Calculated properties

crystal & case & theory & remark & result \\
\hline
Si(100)-(2×1), with one H on each dimer atom, then modified (H replaced by F: 5.1 per nm²) & recoil ejection of SiF from the surface, kick along the outward normal to the group SiF as a whole, which has 3 Si-Si bonds to the surface and whose Si lies 1.52 Å below the highest atom, 1.18 nm² cell at 0 K & PBEsol on r²SCAN geometries & the same calculation in r2SCAN missed its lab check on differences between elements' cohesive energies & neutral SiF removal energy at frozen geometry 6.31 eV \\
β-Si3N4(0001) with 6.0 F and 6.0 NH per nm² & recoil ejection of SiF from the surface, outward momentum normal to the surface imparted to the entire SiF moiety, attached via 3 Si–N bonds with its Si lying 1.28 Å beneath the topmost atom, 1.50 nm² simulation cell, 0 K & r²SCAN+rVV10 on r²SCAN geometries & not checked against measurements & neutral SiF removal energy at frozen geometry 13.46 eV \\
α-cristobalite SiO2(101) with 4.9 single silanols per nm², then modified (added HCl: 1.2 per nm²) & recoil ejection of Cl from the surface, kick along the outward normal to the Cl atom, which has no covalent bonds to the surface and is outermost, 1.63 nm² cell at 0 K & HSE06 on r²SCAN geometries & not checked against measurements; it's an ion on the surface but leaves neutral, so this includes moving an electron & frozen-geometry removal energy E_rem of neutral Cl 5.66 eV \\
Si0.5Ge0.5(100)-(2×1), with one H on each dimer atom, then modified (added HCl: 1.6 per nm²) & recoil ejection of Cl from the surface, kick along the outward normal to the Cl atom, which has 1 Cl-Si bond to the surface and is outermost, 1.22 nm² cell at 0 K & PBEsol on r²SCAN geometries & not checked against measurements & frozen-geometry removal energy E_rem of neutral Cl 4.41 eV \\